According to r²SCAN, the (10-11) surface plane of HoV6Sn6 in P6/mmm has a work function of 4.41 eV. At the r²SCAN level, the (10-12) surface of BaAlGe in P63/mmc shows a surface energy σ of 0.60 J/m2. According to r²SCAN, V2WO8 in Cmm2 has a r2SCAN high-frequency relative permittivity of 5.64. According to r2SCAN+DMFT at 600 K with no U on the anions, paramagnetic, Sc4TiN5 in I4/m (double counting: following, bands: r2scan, kelvin: 600, wavelength: 633) has a lowest plasmon energy (DMFT, best-conducting or mean polarization) of 1.47 eV. According to r2SCANh, NiMn2GaO6 in P1 has a formation energy per atom of -1.90 eV per atom. At the r2SCAN+D4 level, C12H14BN in P1 shows a magnetic moment per atom of 0.00 μB/atom. According to PET-MAD corrected by r2SCAN+rVV10, by classical dynamics, AlNOF4 in Pc (temperature: 600) has a mean α_L (300–600 K) from MD with a DFT-corrected interatomic potential of 27.2 10⁻⁶/K. At the r²SCAN level, Be2GeO4 in I-42m shows a formation energy per atom of -2.38 eV per atom.